formula	space group	method	lattice parameter along the a axis [Å]	lattice constant c [Å]
V2Ag5O6	P-31m	PBE+U	5.494	6.563